With HSE06, we obtain for rhombohedral BaPdLiIn (R3m) a lowest optical phonon at the zone centre (negative if imaginary) of 52.78 cm⁻¹.
With PET-MAD-S 1.6 (machine-learned potential), we obtain for orthorhombic Ba2MgSe3 (Immm) a lowest optical phonon at the zone centre (negative if imaginary) of -127.8 cm⁻¹.
Calculations on orthorhombic TaRuIrAl (Pmmm) with PBEsol yield a lowest optical phonon at the zone centre (negative if imaginary) of 87.45 cm⁻¹.
Calculations on tetragonal YMn2Pb2 (I4/mmm) with r²SCAN (remark: not the ground state) yield a lowest optical phonon at the zone centre (negative if imaginary) of 33.58 cm⁻¹.
Calculations on cubic Ba2SrSc (F-43m) with HSE06 yield a lowest optical phonon at the zone centre (negative if imaginary) of 74.12 cm⁻¹.
Calculations on GdScCu2O2Te2 (P4mm) with MACE-MPA-0 (machine-learned potential) yield a lowest optical phonon at the zone centre (negative if imaginary) of 36.58 cm⁻¹.
With WC, we obtain for Mg3GaO (Pm-3m) a lowest optical phonon at the zone centre (negative if imaginary) of 158.0 cm⁻¹.
With HSE06, we obtain for tetragonal MgCdSe2 (P4/mmm) a lowest optical phonon at the zone centre (negative if imaginary) of 53.80 cm⁻¹.